Computed values

Compound; Space group; Functional; Remark; Total magnetic moment per atom [μB per atom]
monoclinic Ag2CuPO4; C2/c, monoclinic; r²SCAN+rVV10; the magnetic order is undecided; 0.12
PuCuHg; P-62m; r2SCAN; -; 0.00
InRuO3; R32; r2SCAN; -; 0.00
CoTa2O7; I-4m2; r2SCAN; the magnetic order is undecided; 0.10
orthorhombic Cu3FeO3; Amm2, orthorhombic; r²SCAN+U; -; 0.00
Bi3NbO5; P21/c; r²SCAN+rVV10; -; 0.00
W3O8I2; C2/c; r²SCANh; -; 0.00
MgScSbO5; Cmc21; r2SCAN; -; 0.00
triclinic Pd3InAs3; P1, triclinic; r²SCAN+rVV10; -; 0.00
trigonal SrCu2Sn2Bi4; P3m1, trigonal; r2SCAN; -; 0.00
monoclinic NiAu4S3; Pm, monoclinic; r²SCAN+rVV10; the magnetic order is undecided; 0.04
rhombohedral ordered BaTe0.5Se0.5; R-3m, rhombohedral; r²SCAN+rVV10; -; 0.00
cubic La4RhH8; Pm-3m, cubic; r2SCAN; -; 0.00
triclinic Nb2MoO7; P1, triclinic; r²SCAN+rVV10; -; 0.01
orthorhombic ScAlSiO5; Pna21, orthorhombic; r2SCAN; -; 0.00
monoclinic BiCuO2F; Cc, monoclinic; r²SCAN+rVV10; -; 0.00